First-principles data

With PBE+D4, we obtain for the LuInO3(100) surface (#12) (5.8-Å-thick slab) (remark: doubtful: it includes the strain energy of another functional's geometry) a surface energy of 1.06 J/m².